| crystal | system | method | remark | net number of Mo atoms deposited per unit area per cycle at 100 °C [atoms/nm²] | net number of Mo atoms deposited per unit area per cycle at 400 °C [atoms/nm²] |
|---|---|---|---|---|---|
| Mo growth on Mo(321) by thermal ALD, half-cycle A: MoO<sub>2</sub>I<sub>2</sub>, half-cycle B: NH<sub>3</sub> | doses: 10 Pa for 2 s then 100 Pa for 10 s, with 5 s purges | a mean-field microkinetic model on r2SCAN+rVV10//rev-vdW-DF2 (worse than guessing on published processes) | this model missed its lab check; every site acts as a step edge in the model; saturation is unsure, as dense layers rebuild the surface; no growth of Mo, with solid MoO2 favoured; that may be false, as this functional puts deposition too far uphill | 0.00 | 0.00 |